DD-r²SCANH predicts that tetragonal NaLi2BrI2 (I4/mmm, #139) (under 3 GPa) has a calculated E_g^dir of 6.836 eV.

hybrid DFT (HSE06) predicts that tetragonal YPt2Pd (P4/mmm, #123) has a Debye temperature from elastic constants of 293.2 K.